Simulation summary

SG4 run on PdNi2AsTe (space group P21/m, monoclinic) finished: DOS within ~0.2 eV of EF = 0.625 states/eV per atom
hybrid DFT (HSE06) run on Zr6RuO (space group P-1, triclinic) finished: DOS within ~0.2 eV of EF = 0.373 states/eV per atom